Calculated properties

Formula; System; Method; Remark; net Mo gain per ALD cycle at a substrate temperature of 100 °C [atoms/nm²]; net Mo gain per ALD cycle at a substrate temperature of 200 °C [atoms/nm²]
thermal ALD of Mo on Mo(111) from MoO2I2, then Al(CH3)3; doses: 10 Pa for 2 s then 100 Pa for 10 s, with 5 s purges; a mean-field microkinetic model on r2SCAN+rVV10//rev-vdW-DF2 (worse than guessing on published processes); "this model missed its lab check; a real surface may go on oxidising; saturation is unsure, as dense layers rebuild the surface; no growth of Mo, with solid C favoured; that may be false, as this functional puts deposition too far uphill"; 0.00; 0.00